DFT results

| Crystal | System | Theory | Remark | (+2/0) charge transition level above the VBM of amorphous ZrO₂ [eV] |
|---|---|---|---|---|
| an O vacancy near the interface of amorphous ZrO2 on amorphous Al2O3 | 5.2 Å into the amorphous Al2O3 from interface 1 | HSE06 | one site in one model; a nearby site is lower; a lower state of another sort isn't counted; a lower structure may be missing; this method missed its lab check | 2.58 |